DFT results

[PBEsol] orthorhombic IrPb in Cmcm: N(E) within ~0.4 eV of E_F = 0.592 states/eV per atom
[PBEsol] monoclinic Mn₂Fe₄Co₃Ni₃ in Pm, Zn on the Ni site (site 2 of 3), 1/12 substitution (remark: doubtful): N(E) within ~0.4 eV of E_F = 1.248 states/eV per atom, spin polarization around the Fermi energy = 2.45 %, net spin magnetic moment per cell = 47.23 Bohr magnetons, largest atomic spin magnetic moment = 2.458 Bohr magnetons
[LDA] Cu3AsS4 in P-43m: N(E) within ~0.4 eV of E_F = 0.419 states/eV per atom
[rev-vdW-DF2] Sc3In5 in Cmmm: N(E) within ~0.4 eV of E_F = 0.650 states/eV per atom